Compound; Symmetry; System; Functional; Remark; Quadrupole coupling eQVzz/h of ⁸⁷Sr [MHz]; Field-gradient asymmetry η; Net spin on the atom (in its Voronoi cell) [electrons]; Net s spin on the atom (in its PAW sphere) [electrons]; Net d spin on the atom (in its PAW sphere) [electrons]
tetragonal TiSrO₃; I4/mcm, No. 140; sodium-for-strontium substitution complexed with a sodium-for-strontium substitution (Na_Sr–Na_Sr), charge -1, spin 1/2, about C1 symmetry, nucleus: Sr with 12 O at 2.63 to 2.92 Å, 2.92 Å from the atom with the most spin; HSE06; "this charge is never the stable one; some of the distortion may be the host's own"; 8.44; 0.34; -0.003; -0.002; -0.002